Computed values

When Li4B4TeSSe6 in P1 is calculated with DFT-HSE06 (remark: doubtful: the result may have an error that comes from the set-up or the analysis), the mean distance between the Li site and its first-shell neighbors is 2.591 Å.
When Li2LaSbTe3S in Pm is calculated with DFT-r2SCAN, the mean distance between the Li site and its first-shell neighbors is 2.977 Å.